Simulation summary

compound; symmetry; theory; net magnetization [μ_B/atom]
Bi₅MgLa₃; P6₃/mcm, No. 193; r²SCAN+rVV10; 0.00